Calculated properties

We ran LAK on r2SCAN geometries on an In atom (neighbours O at 2.09, 2.17, 2.19, 2.20, 2.33 and 2.60 Å; nearest metal Ga at 3.13 Å; 4.62 Å from the defect) at an O vacancy (charge +1; the missing O was bonded to 1 In, 1 Ga and 2 Zn; nearest metals Ga at 1.8 Å, Zn at 2.1 Å, Zn at 2.1 Å, In at 2.7 Å and In at 3.2 Å) in InGaZnO$_4$ (amorphous) (remark: a learned potential made the glass; this form is never the stable one in HSE06) and found that its s-projected atomic spin population (PAW sphere) is 0.001 electrons, its α minus β p-electron population in the atom's PAW sphere is 0.001 electrons and its d contribution to the atomic spin moment inside the PAW sphere is 0.000 electrons.